DFT results

DFT (PBEsol) run on Ba2RuO2Se2 (space group No. 12) finished: energy of formation = -1.69 eV/atom
SevenNet-l3i5+D3(BJ) (machine-learned potential) run on α-Na2CO3 finished: energy of formation = -1.79 eV/atom; vs experiment: Na2CO3 (α): formation enthalpy -1.9531 eV/atom (298 K)
DFT (PBEsol) run on ordered Sn0.5Ge0.25Si0.25 (space group No. 164) finished: energy of formation = 0.18 eV/atom
HSE06 hybrid DFT run on AgCu3 (space group No. 74) (remark: doubtful: it includes the strain energy of another functional's geometry) finished: energy of formation = 0.07 eV/atom
r²SCAN+SOC run on InAuAs2 (space group No. 12) (remark: doubtful: it includes the strain energy of another functional's geometry) finished: energy of formation = -0.17 eV/atom
HSE06 hybrid DFT run on IrAl3 (space group No. 62) (remark: doubtful: it includes the strain energy of another functional's geometry) finished: energy of formation = -0.81 eV/atom
MS-PBEl run on Mg2Pd5Ag3Au2 (space group No. 8) (remark: doubtful: it includes the strain energy of another functional's geometry) finished: energy of formation = -0.34 eV/atom
rVV10 run on SrBiAsS6 (space group No. 149) (remark: doubtful: it includes the strain energy of another functional's geometry) finished: energy of formation = -0.38 eV/atom
SevenNet-l3i5 (machine-learned potential) run on ordered Mg0.2Zn0.8Se0.2Te0.1S0.7 (space group No. 6) finished: energy of formation = -0.85 eV/atom
PET-OMat-S (machine-learned potential) run on Sc6Te5 (space group No. 12) finished: energy of formation = -0.94 eV/atom
DFT (PBEsol) run on Ta2NbN3 (space group No. 38) finished: energy of formation = -1.37 eV/atom
r2SCAN meta-GGA run on MgCdHg4S6 (space group No. 8) finished: energy of formation = -0.53 eV/atom
DFT (PBEsol) run on VMoC (space group No. 156) finished: energy of formation = -0.38 eV/atom
MACE-MPA-0 (machine-learned potential) run on Cu2AlTeSe2 (space group No. 36) finished: energy of formation = -0.38 eV/atom
HSE06 hybrid DFT run on Ir2In3 (space group No. 164) (remark: doubtful: it includes the strain energy of another functional's geometry) finished: energy of formation = -0.25 eV/atom
DFT (PBEsol) run on Fe5Pt3PdNi (space group No. 99) finished: energy of formation = -0.12 eV/atom